First-principles data

Within r²SCAN+U, PuOF2 in C2/c is found to have a Pu-projected spin moment magnitude from a calculation with spin-orbit coupling of 3.41 Bohr magnetons and a net spin moment μ_S from a spin-orbit calculation of 3.85 μB per formula unit.
Within r²SCAN+rVV10, Sr2SnSbSe5 in Cmc21, no. 36 is found to have a Se 4p electron count per atom (filled states) of 4.8 and an E_F-referenced center of mass of the occupied Se 4p partial DOS of -3.51 eV.
Ni2AgAl3 in P4/mmm, no. 123 was studied in r2SCAN meta-GGA, where its V/N equals 13 Å^3/atom.
Within HSE06 hybrid DFT, C7H4N2O2Se in P21, no. 4 is found to have a calculated bandgap of 2.7 eV.
BaZn3Al2 in Cmcm, no. 63 was studied in r2SCAN meta-GGA, where its real part of the dielectric constant at a wavelength of 633 nm equals -7.8 and its ε_2 at 633 nm equals 34.
Within r2SCAN meta-GGA, Na4Sc3NpSe8 in R-3m, no. 166 is found to have a maximum sphere-projected spin moment of 3.66 Bohr magnetons.
Within r2SCAN meta-GGA, CaNi2Ir3 in P6/mmm is found to have an Im ε_inter at ħω = 3 eV of 14 and an Im ε_inter at ħω = 5 eV of 7.4.
Cs2TlIBr2 in I4/mmm was studied in r²SCAN+rVV10, where its energy offset between the first and second valence bands equals 0.82 eV.
Within HSE06 hybrid DFT, YAlSe3 in Pm, no. 6 is found to have a calculated bandgap of 2.5 eV.
Within r2SCAN meta-GGA, Pd3PtS4 in P42/m, no. 84 is found to have a V_zz at the S nucleus of -4.81 ×10²¹ V/m², an EFG asymmetry parameter η at the S site of 0.27, an abs(C_Q) for S of 8.07 MHz and a highest nuclear quadrupole resonance frequency of sulfur of 4.08 MHz.
Within r²SCAN+rVV10, SrCa2SnTe4 in P2/m, no. 10 is found to have an E_f of -1.5 eV atom⁻¹.
Within r²SCAN+rVV10, Na2SnGeP2 in P3m1, no. 156 is found to have an ab-plane effective electron mass of 0.25 m_0 and a m_e* along c of 0.58 m_0.
Ba2Zn2As2O in P63/mmc was studied in HSE06 hybrid DFT, where its calculated smallest direct band-gap energy E_g,dir equals 1.21 eV and its calculated band gap in the presence of spin-orbit coupling equals 1.12 eV.
Within r2SCAN meta-GGA, Ru2ZrSi in Fm-3m, no. 225 is found to have an incompressibility of 236 GPa.
InSn5Te6 in C2/m, no. 12 was studied in r²SCAN+rVV10, where its In 5s electron count per atom (filled states) equals 1.6, its E_F-referenced center of mass of the occupied In 5s partial DOS equals -4.37 eV, its In 5p electron count per atom (filled states) equals 1.5, its Sn 5s electron count per atom (filled states) equals 1.9, its E_F-referenced center of mass of the occupied Sn 5s partial DOS equals -6.35 eV and its Sn 5p electron count per atom (filled states) equals 2.0.
Within r2SCAN meta-GGA, FeInZrSe3 in Cmcm, no. 63 is found to have a Fermi-level DOS projected onto Fe 3d orbitals (per eV per Fe atom) of 0.97, a Fermi-level DOS projected onto In 5s orbitals (per eV per In atom) of 0.015, a Fermi-level DOS projected onto In 5p orbitals (per eV per In atom) of 0.044, a Fermi-level DOS projected onto Zr 4d orbitals (per eV per Zr atom) of 0.20 and a Fermi-level DOS projected onto Se 4p orbitals (per eV per Se atom) of 0.048.
Zr4PdC2 in Cmcm, no. 63 was studied in r2SCAN meta-GGA, where its Zr 4d electron count per atom (filled states) equals 2.9, its E_F-referenced center of mass of the occupied Zr 4d partial DOS equals -2.30 eV, its Pd 4d electron count per atom (filled states) equals 9.1, its E_F-referenced center of mass of the occupied Pd 4d partial DOS equals -3.93 eV, its C 2p electron count per atom (filled states) equals 3.3 and its E_F-referenced center of mass of the occupied C 2p partial DOS equals -2.85 eV.
BaBiVO5 in P-1, no. 2 was studied in r2SCAN meta-GGA, where its ratio of bulk modulus to shear modulus equals 1.45, its longitudinal speed of sound equals 3.28 km s⁻¹, its speed of sound (transverse waves) equals 1.97 km s⁻¹, its average speed of sound equals 2.18 km s⁻¹, its Debye temperature T_D equals 251 K and its κ_ph,min equals 0.60 W/(m K).
Within HSE06 hybrid DFT, La4PdTe3 in P2/c, no. 13 is found to have a calculated bandgap of 0.0 eV.
Within r2SCAN meta-GGA, RbLiBeH4 in P21/m, no. 11 is found to have a m_e* of 1.20 m_0.
Mo2CoRh in Pmmm, no. 47 was studied in r2SCAN meta-GGA, where its critical temperature for antiferromagnetic order equals 251 K, its mean-field estimate of the ordering temperature equals 379 K, its T_CW equals -464 K, its width of the magnon spectrum equals 207 meV, its highest magnon speed equals 110 km s⁻¹ and its lowest magnon velocity equals 52 km s⁻¹.
Within r²SCAN+rVV10, (H3O)SbBr6·2H2O in P21/c, no. 14 is found to have an E_f of -0.8 eV atom⁻¹.
Within r2SCAN meta-GGA, YRuGe2 in P21/m, no. 11 is found to have an elastic modulus c11 of 197 GPa, an elastic modulus c12 of 89.0 GPa, an elastic modulus c13 of 69.7 GPa, an elastic modulus c22 of 155 GPa, an elastic modulus c23 of 93.7 GPa and an elastic modulus c33 of 214 GPa.
Within r2SCAN meta-GGA, Bi3TiNbO9 in I4mm, no. 107 is found to have an energy offset between the first and second valence bands of 0.53 eV.